First-principles data

- ZnO in P63mc, interstitial Na at the threading edge (a-type) dislocation, Burgers vector 1/3⟨11-20⟩, line along [0001], glide plane (1-100), core structure: 8 ring, one defect per 10.4 Å of line: r2SCAN meta-GGA nearest-neighbour distance of Na in the bulk, charge state +1 2.15 Å, q_Löwdin(Na), bulk, defect charge +1 0.68 e
- an O vacancy with added H near the interface of orthorhombic Hf0.5Zr0.5O2(100) on amorphous SiO2, 1.8 Å into the orthorhombic Hf0.5Zr0.5O2 from interface 2: r2SCAN meta-GGA (remark: one site in one model; shallow levels aren't counted; the passivant doesn't stay bonded at the defect; its depth differs with its charge) most stable charge state for E_F at the valence band maximum of orthorhombic Hf0.5Zr0.5O2 3 e, lowest-formation-energy charge state at the CBM of orthorhombic Hf0.5Zr0.5O2 -1 e